Computed values

Rb2PtI2Cl4 [I4/mmm, tetragonal] / r2SCAN+rVV10 shifted to the HSE06 gap / ordinary refractive index at 589 nm 2.26 / real part of the refractive index for E ∥ c at 589 nm 3.23
Ca4BiAsO [I4mm] / r2SCAN shifted to the HSE06 gap / ordinary refractive index at 589 nm 3.35 / real part of the refractive index for E ∥ c at 589 nm 3.06
barium magnesium bismuth fluoride BaMgBiF [P4/nmm, tetragonal] / r2SCAN shifted to the HSE06 gap with spin–orbit coupling / ordinary refractive index at 589 nm 3.56 / real part of the refractive index for E ∥ c at 589 nm 3.16
sodium copper uranium selenide NaCuUSe3 [Cmcm, orthorhombic] / r2SCAN shifted to the HSE06 gap / real part of the refractive index for E ∥ a at 589 nm 2.84 / index of refraction for b-polarized light (589 nm) 2.45 / real part of the refractive index for E ∥ c at 589 nm 2.98
cesium cerium copper fluoride Cs2CeCu3F12 [R-3m, rhombohedral] / r2SCAN shifted to the HSE06 gap / ordinary refractive index at 589 nm 1.61 / real part of the refractive index for E ∥ c at 589 nm 1.59
VP2O7 [C2/c, monoclinic] / r2SCAN+U shifted to the HSE06 gap / n(589 nm) nearly ⊥ bc 1.65 / refractive index at 589 nm at 5° to the c axis 1.67 / index of refraction for b-polarized light (589 nm) 1.84
zinc blödite (Na2Zn(SO4)2·4H2O) / r2SCAN shifted to the HSE06 gap / refractive index at 589 nm at 37° to the c axis 1.53 / refractive index n at 46° from [100] (λ = 589 nm) 1.54 / index of refraction for b-polarized light (589 nm) 1.55; vs experimental value: refractive index 1.511 (at 589 nm, middle principal value)
Rb3AcSb2O6 [P-3m1, trigonal] / r2SCAN shifted to the HSE06 gap / ordinary refractive index at 589 nm 1.90 / real part of the refractive index for E ∥ c at 589 nm 1.82
barium yttrium vanadium oxide Ba2YV3O11 [P21/c, monoclinic] / r2SCAN shifted to the HSE06 gap / index of refraction for b-polarized light (589 nm) 1.97 / refractive index at 589 nm at 22° to the c axis 2.02 / refractive index n at 36° from [100] (λ = 589 nm) 2.04
silver aluminum iodide AgAlI4 [I-4, tetragonal] / r2SCAN shifted to the HSE06 gap with spin–orbit coupling / ordinary refractive index at 589 nm 2.12 / real part of the refractive index for E ∥ c at 589 nm 2.11
NaAcI4 [C2/m] / r2SCAN+rVV10 shifted to the HSE06 gap / real part of the refractive index for E ∥ a at 589 nm 1.97 / index of refraction for b-polarized light (589 nm) 2.00 / n(589 nm, E ⊥ ab) 2.04
vanadium cobalt iridium germanide V2CoIrGe2 [Pm, monoclinic] / r2SCAN shifted to the HSE06 gap / index of refraction for b-polarized light (589 nm) 7.18 / refractive index at 589 nm at 37° to the c axis 7.21 / refractive index n at 47° from [100] (λ = 589 nm) 7.28
calcium indium chloride Ca3In2Cl8 [C2/m, monoclinic] / r2SCAN+rVV10 shifted to the HSE06 gap / real part of the refractive index for E ∥ c at 589 nm 1.82 / index of refraction for b-polarized light (589 nm) 1.82 / refractive index at 589 nm normal to the bc plane 1.83
thallium chromium oxide Tl2CrO4 [Pnma, orthorhombic] / r2SCAN shifted to the HSE06 gap / real part of the refractive index for E ∥ a at 589 nm 2.31 / index of refraction for b-polarized light (589 nm) 2.44 / real part of the refractive index for E ∥ c at 589 nm 2.35
Ba5Ta2O9(O2) [C2/c, monoclinic] / r2SCAN shifted to the HSE06 gap / refractive index at 589 nm at 19° to the c axis 1.98 / index of refraction for b-polarized light (589 nm) 1.98 / refractive index n at 21° from [100] (λ = 589 nm) 2.00
MgCd(NO2)4·2H2O [C2/c, monoclinic] / r2SCAN shifted to the HSE06 gap / index of refraction for b-polarized light (589 nm) 1.53 / refractive index n at 4° from [100] (λ = 589 nm) 1.64 / refractive index n for 589 nm light polarised almost normal to the a–b plane 1.65